DFT results

1. tetragonal double perovskite barium holmium tantalate, p-type carriers: r2SCAN with spin–orbit coupling thermoelectric power (TEP) at room temperature with doping of 1e+18 per cubic centimetre 773 μV/K, thermoelectric power (TEP) at room temperature with doping of 1e+19 per cubic centimetre 575 μV/K, thermoelectric power (TEP) at room temperature with doping of 1e+20 per cubic centimetre 377 μV/K, thermoelectric power (TEP) at room temperature with doping of 1e+21 per cubic centimetre 185 μV/K